DFT results

orthorhombic Al2AsCuSe2 [F222] by optB88-vdW -> calculated electronic band gap 0.78 eV
(11-20) rhombohedral Mg2Pb3S3Se2 surface [R-3m], 8.0 Å film by EV93 -> E_vac − E_CBM 2.51 eV
rhombohedral ordered GeS0.25Se0.25Te0.5 [R3m], V_Se⁰, 32-atom cell, from the pure elements by MS1 (remark: doubtful: it includes the strain energy of another functional's geometry) -> defect formation enthalpy ΔHf 1.49 eV
cubic AgSr4 [Pm-3m], H_i⁰, 35-atom cell by r2SCAN -> N(E) within ~0.4 eV of EF 0.953 states/eV per atom
rhombohedral ordered In0.5Al0.5P0.125As0.875 [R3m], V_Al⁰ (site 3 of 4), 48-atom cell, from the pure elements by BEEF-vdW (remark: doubtful: it includes the strain energy of another functional's geometry) -> defect formation enthalpy ΔHf 2.53 eV
orthorhombic BaGa2Si2Sr2 [Immm] by PBEsol -> E_form -0.51 eV atom⁻¹
ordered Hf0.5Zr0.5STe, Sc_Hf in a sheet, 1 in 6 by PET-OMat-S (machine-learned potential) -> energy of substitution -0.35 eV
(10-10) trigonal AgCu4Ni surface [P-3m1], 6.7 Å film by EAM (force field) -> E_surf 1.43 J/m²
monoclinic C3La2MoW [Cm] by optB88-vdW -> N(E) within ~0.4 eV of EF 0.496 states/eV per atom
TiCu5 [F-43m], neutral Ti vacancy, 24-atom cell, Cu-rich by SevenNet-0 (machine-learned potential) -> defect formation enthalpy ΔHf 1.61 eV
(11-20) hexagonal disodium diselenide surface [P6_3/mmc], 11.6 Å film by PET-OMAD-S (machine-learned potential) -> E_surf 0.38 J/m²
Ti2Ru3Ga [P4/mmm] by r²SCAN+SOC -> N(E) within ~0.2 eV of EF 0.381 states/eV per atom